When CaGa4O7 in C2/c is calculated with r²SCAN, the ΔHf is -2.3 eV per atom. We ran r2SCAN+rVV10 on Nb2Pt3S8 in Pbam, #55 and found that its ΔHf is -0.9 eV per atom. We ran r2SCAN+rVV10 on SrTa2Se4 in Pbcm and found that its ΔHf is -1.3 eV per atom. When CuUO3Cl in Imma is calculated with r2SCAN+rVV10, the ΔHf is -2.3 eV per atom. When MnFeRh2 in Fm-3m, #225 is calculated with r²SCAN, the ΔHf is -0.4 eV per atom. When ordered In0.5Al0.5Sb in P-4m2, #115 is calculated with r2SCAN+rVV10, the ΔHf is -0.2 eV per atom. When BaZr6Nb2Sb4S24 in P-31m is calculated with r²SCAN, the ΔHf is -1.3 eV per atom. We ran r2SCAN+rVV10 on Mg3TeSe2 in Imm2, #44 and found that its ΔHf is -1.3 eV per atom. We ran r2SCAN+rVV10 on MgPTe3 in R-3 and found that its ΔHf is -0.4 eV per atom. We ran B3LYP on ordered Sn0.5Ge0.5O2 in Cmmm, #65 and found that its ΔHf is -1.6 eV per atom. We ran r²SCAN on TiTa4N5 in P63/mmc, #194 and found that its ΔHf is -1.5 eV per atom. We ran r2SCAN+rVV10 on Na2Zr6C5 in P-3m1, #164 and found that its ΔHf is -0.7 eV per atom. When NiAlSi in R-3m, #166 is calculated with r²SCAN, the ΔHf is -0.5 eV per atom. When K2Gd4MgHf2O12 in C2/c, #15 is calculated with r²SCAN, the ΔHf is -3.4 eV per atom. We ran r2SCAN+rVV10 on CsHf12In3Bi3 in Amm2, #38 and found that its ΔHf is -0.2 eV per atom. We ran r²SCAN on CsTi2W9Si22N44 in Pm and found that its ΔHf is -1.1 eV per atom.